According to r²SCAN+rVV10, amorphous Si₀.₆₄B₀.₃₆O₁.₈₂ (remark: a learned potential made the glass) has a clamped-ion relative permittivity of 2.11 and a static dielectric constant (electronic + ionic) of 3.59.